DFT results

r2SCAN gives Mo26Au (Im-3m) a magnetization M of 0.0 μB/atom.